Simulation summary

unsupported 8-cation-layer Hf0.5Zr0.5O2 (011) slab cleaved from the monoclinic P21/c phase, Hf and Zr in alternate planes, with 1 HF taken up on each face per 38 Å² cell by one-shot HSE06 on r2SCAN+rVV10 orbitals and geometries (remark: not checked against measurements; sensitive to the arrangement of H; the k-mesh can miss a band edge) -> electron affinity (from the bulk band edge, face with the higher vacuum level) 2.91 eV, electron affinity (from the bulk band edge, face with the lower vacuum level) 2.85 eV
hexagonal lanthanum(III) oxide in P-3m1, manganese at an interstitial site, in the growth that favours it most, with chemical potentials relative to the elements of 0 eV for Mn by r2SCAN with HSE06 band edges (remark: a lower state may be missing; not checked against measurements) -> formation energy with Fermi level at valence band top (charge -3) 18.81 eV, formation energy with Fermi level at valence band top (charge -4) 23.29 eV, formation energy with Fermi level at valence band top (charge -5) 28.29 eV, formation energy with Fermi level in mid gap 1.73 eV